r²SCAN on HSE06 geometries gives substitutional technetium on the tin site in rutile SnO$_{2}$ [P4$_{2}$/mnm, #136] (charge 0, spin 3/2, about D2h symmetry, nucleus: Sn with 6 O at 2.06 to 2.07 Å, 3.71 Å from the atom with the most spin, mean of 4 alike, the higher in isotropic coupling's size of 2 such) (remark: the isotropic part lacks core polarization) an a$_{iso}$(¹¹⁹Sn) of -43.6 MHz and an A$_{dip}$(¹¹⁹Sn) (A∥ = A$_{iso}$ + 2A_dip) of -1.43 MHz.

r²SCAN on HSE06 geometries predicts that the tin-silicon pair (Sn$_{Hf}$–Si$_{Hf}$) in baddeleyite-type HfO$_{2}$ (charge +1, spin 1/2, about C1 symmetry, nucleus: Sn with 6 O at 1.99 to 2.11 Å, part of the defect, 4.86 Å from the atom with the most spin) (remark: the isotropic part lacks core polarization) has an a$_{iso}$(¹¹⁹Sn) of 0.59 MHz and an A$_{dip}$(¹¹⁹Sn) (A∥ = A$_{iso}$ + 2A_dip) of -0.28 MHz.